| Crystal | Space group | System | Method | Remark | Result | experiment |
|---|---|---|---|---|---|---|
| C54 RuAl$_2$ | - | In$_{\mathrm{Ru}}$ defect, 1 in every 8 substituted | r2SCAN+rVV10 | - | energy of substitution 5.17 eV | - |
| Ti4WC4N | R-3m | neutral N-on-C antisite (next to 3 Ti and 3 W), 40-atom cell, from the pure elements | r2SCAN+SOC | doubtful: it includes the strain energy of another functional's geometry | formation enthalpy -1.35 eV | - |
| Ba$_2$SiTe$_4$ | P2$_1$/m | Sr$_{\mathrm{Ba}}$ defect (site 2 of 2), 1 in every 8 substituted | LDA | - | energy of substitution 0.46 eV | - |
| alpha′-Ag$_3$In | - | Ni$_{\mathrm{Ag}}$ defect, 1 in every 24 substituted | HSE06 | - | energy of substitution 0.40 eV | - |
| Y$_3$MnAl$_3$Ge$_2$ | P-62m | - | PBEsol | - | total magnetic moment per atom 0.18 Bohr magnetons per atom | - |
| MoRu3Al2 | P4/mmm | - | AM05 | - | density of states within about 0.4 eV of the Fermi energy 0.637 states/eV per atom | - |
| CaTl$_2$Br$_4$ | P-1 | neutral Vac$_{\mathrm{Tl}}$ defect, vs. pure elements, 35 atoms/cell | HSE06 | doubtful: it includes the strain energy of another functional's geometry | formation enthalpy 2.70 eV | - |
| KScSe$_2$ | - | (11-20) thin film, roughly 14 angstroms thick, using the ordered phase's crystallographic axes, outermost potassium atoms replaced by cesium | PBEsol | - | calculated lowest direct band-gap energy E$_{dir}$ 1.392 eV | - |
| Mg2Zn3Ga4 | Fmmm | (110) surface, 8.8 Å film | HISS | doubtful: the cells may differ in a second way, such as a distortion that only some of them made, so their differences needn't come from the stated change | work function Φ 4.00 eV | - |
| anorpiment (As2S3) | P-1 | Sb substituting for S (site 5 of 6), 1 in 24 | r2SCAN+D3(BJ)-ATM | doubtful: it includes the strain energy of another functional's geometry | energy of substitution 1.47 eV | - |
| Nb$_5$B$_2$P | Fmmm | Bi$_{\mathrm{P}}$ defect, 1 in every 4 substituted | HSE06 | - | density of states within about 0.4 eV of the Fermi energy 0.219 states/eV per atom | - |
| Ga7AlN5As3 | Cm | neutral Ga-on-As antisite (site 1 of 3), 32-atom cell, from the pure elements | MACE-MPA-0 (machine-learned potential) | - | formation enthalpy 0.82 eV | - |
| PuNTe | P4/nmm | neutral Vac$_{\mathrm{Pu}}$ defect, 24 atoms per supercell | r2SCAN+D3(BJ) | - | density of states within about 0.4 eV of the Fermi energy 0.743 states/eV per atom; DOS spin polarization near E$_F$ 22.71 %; M$_{tot}$ per cell 23.27 μ_B; largest atomic spin magnetic moment 3.392 μ_B | - |
| WMoGe$_2$Si$_2$(110) surface | P4/mmm | 9.2 Å thick layer | rev-vdW-DF2 | - | work function Φ 4.55 eV | - |
| Pt$_4$Ni$_3$Al$_2$ | C2/m | Au$_{\mathrm{Pt}}$ defect (next to 4 Al, 4 Ni and 4 Pt), 1 in every 16 substituted | r2SCAN+rVV10 | - | energy of substitution 0.80 eV | - |
| Ta$_2$NbAsP$_2$(010) surface | Amm2 | 14.9 Å thick layer | HSE06 | doubtful: it includes the strain energy of another functional's geometry | γ$_{surf}$ 2.81 J/m² | - |
| Al$_3$B$_2$As$_5$(100) surface | Imm2 | 3.7 Å thick layer | HISS | - | calculated lowest direct band-gap energy E$_{dir}$ 2.511 eV | - |
| copper germanium telluride | Imm2 | - | PBEsol | - | formation enthalpy -0.05 eV/atom | Cu2GeTe3 (phase not stated): formation enthalpy = -92 kJ/mol (298 K, EMF) |
| Au$_6$AgSn$_8$(0001) surface | R-3 | 12.5 Å thick layer | r2SCAN | - | density of states within about 0.2 eV of the Fermi energy 0.432 states/eV per atom | - |
| C14 NbCo$_2$ | - | - | BEEF-vdW | - | density of states within about 0.4 eV of the Fermi energy 1.588 states/eV per atom; DOS spin polarization near E$_F$ -12.83 %; largest atomic spin magnetic moment 1.130 μ_B | - |
| Hf$_4$C$_2$SiGe(11-20) surface | P-6m2 | 8.1 Å thick layer | r2SCAN | - | average distance from each atom to its closest neighbor 2.270 angstrom; separation of the film's two opposite outermost atomic planes 6.593 angstrom; closest atom–atom distance 2.118 angstrom | - |
| HfPtNiZn | F-43m | neutral Zn$_{\mathrm{Pt}}$ defect, vs. pure elements, 32 atoms/cell | MACE-MPA-0 (machine-learned potential) | - | formation enthalpy 1.68 eV | - |
| LaNiBN(100) surface | P4/nmm | 7.4 Å thick layer | WC | - | work function Φ 2.65 eV | - |
| Cr2GaC | R-3m | - | SevenNet-0 (machine-learned potential) | without LO-TO splitting | highest phonon wavenumber at q = 0 (without LO–TO splitting) 554 1/cm | - |